Simulation summary

According to DD-PBE0, interstitial hydrogen in amorphous indium gallium oxide (In:Ga = 1:2) (remark: a learned potential made the glass; not checked against measurements) has an intersite standard deviation of the (+1/-1) level position (hydride centres only in the -1 state) of 0.20 eV.
According to rev-vdW-DF2, an ordered monolayer of the carboxylic acid C5H10O2 (R-COOH → RCOO* + H*, R = butyl, H* on a surface anion) on bare m-ZrO2(-111) surface (surface density 4.51 molecules per nm², 2 in each cell) (remark: this kind of calculation missed its lab check; such tilts were far too large) has an average tail tilt angle from the surface normal of 24 degrees.
According to r2SCAN on HSE06 geometries, La on Zr's site in HfZrO4 (Pc) (polar orthorhombic phase, Hf and Zr in alternate (001) planes, charge +1, spin 1, about C1 symmetry, nucleus: O with 2 Zr at 2.15 to 2.22 Å, 1 Hf at 2.23 Å and 1 O at 2.31 Å, with the most spin) (remark: a lower, rearranged state exists; the defect's images may have set the spin's place) has a nuclear quadrupole coupling constant of ¹⁷O of -8.12 MHz and a local spin population from Voronoi analysis of 0.538 electrons.
At the r2SCAN+rVV10 level, Cl on the Se site (ClSe) in GeAsSe (Pnna) shows a number of singly occupied orbitals in the +1 charge state of 0.0, a number of singly occupied orbitals in the 0 charge state of 1, a number of singly occupied orbitals in the -1 charge state of 0.0 and a Cl local moment for q = 0 (PAW sphere) of 0.10 Bohr magnetons.
Measurements on Pd2Si (P-62m) find a work function of 5.1 eV (approximate mid-value of reported values). According to optB88-vdW//rev-vdW-DF2, the (0001) surface plane of dipalladium silicide (P-62m) (outer planes as cut: Pd3Si/Pd3Si2/Pd3Si/Pd3Si2 at depths of 0.0/1.7/3.5/5.2 Å) (remark: not checked against measurements) has an electron work function of 4.88 eV.
According to r2SCAN+rVV10, a Ge dangling bond back-bonded to three Ge atoms near the HfO2/Ge(001) interface (0.7 Å into the Ge from interface 2, the lower (001) face of Ge against HfO2, total charge 0, reaction: Ge• + H2 → Ge-H + H) (remark: one path at one site in one model; the released atom ends up bonded, not free; an end point may not be fully relaxed; more than one step, with one saddle converged; the path dips below its end; not checked against measurements) has an activation energy for the reverse reaction, E_a,r of 0.56 eV.
According to r2SCAN on r2SCAN+rVV10 geometries, a Si atom (bonded to 3 H and Cl) of gaseous chlorosilane (SiH3Cl) (isolated, in vacuum) has a Si Bader charge (ground state) of 2.67 e and a final-state Bader charge of Si, including the core-hole charge of 1.93 e.
At the RPBE on r2SCAN geometries level, Al migration by the vacancy mechanism in NiAl (Pm-3m) (self-diffusion, rich limits set by the pure elements or spontaneous vacancies, ignoring other compounds) (remark: the same calculation in r2SCAN missed its lab check; an upper bound; diffusion in real samples may be far faster) shows an E_a for diffusion, equilibrium c_v, Ni-rich of 2.51 eV and an E_a for diffusion, equilibrium c_v, Al-rich of 3.55 eV.
At the r2SCAN-D4//ωB97X-D3(BJ) level, an intermediate species in the vapor-phase ligand exchange of TiF4 with AlCl3 producing TiClF3 and AlCl2F (singlet spin state, old bonds retained alongside the new) (remark: not checked against measurements) shows a ΔH_298 with respect to the isolated reactants of -83.5 kJ/mol.
According to detailed balance with unit sticking on optB88-vdW//rev-vdW-DF2, Mo(C6H6)2 adspecies on the Si termination of Mo3Si(110) (remark: the same calculation in rev-vdW-DF2 missed its lab check on binding energies) has a log10 k_des (s⁻¹) at 200 °C of 5.4, a log10 k_des (s⁻¹) at 300 °C of 7.2 and a log10 k_des (s⁻¹) at 400 °C of 8.5.
According to HSE06 on r2SCAN geometries, an O atom (bonded to 3 In and 1 Zn; 3.83 Å from the defect) at an O vacancy (charge +2; the missing O was bonded to 2 In and 1 Zn; nearest metals Zn at 2.0 Å, In at 2.4 Å, In at 2.5 Å, In at 3.4 Å and In at 3.5 Å) in amorphous 5:1:3 indium-gallium-zinc oxide (remark: such values missed their lab check; a learned potential made the glass) has a C_Q(¹⁷O) of -1.68 MHz.
According to HSE06-D3(BJ)//r2SCAN+rVV10, the reaction Ru(C5H5)* + H2 → RuH* + CpH on amorphous SiO2 with 4.1 OH per nm², carrying the product of O-H* + RuCp2 → O-Ru(C5H5)* + CpH (in-plane cell area 1.45 nm²) (remark: not checked against measurements; a lower path may exist; a structure isn't fully relaxed; one patch of a glass that a learned potential made; the precursor's own reaction is doubtful; the slab has a lower form) has a reaction barrier from the adsorbed state of 1.42 eV and a ΔE_TS (vs. separated reactants) of 1.04 eV.